Calculated properties

MgSb₂ (Pna2₁); PBEsol; average volume per atom: 35.6 A^3/atom
Au₂GeSe₂Te (Imm2); r²SCAN+SOC; average volume per atom: 26.9 A^3/atom